Simulation summary

Task: estimate the G0W0 with spin-orbit coupling result for CsAsF6 in R-3.
Answer: theoretical energy band gap 11.25 eV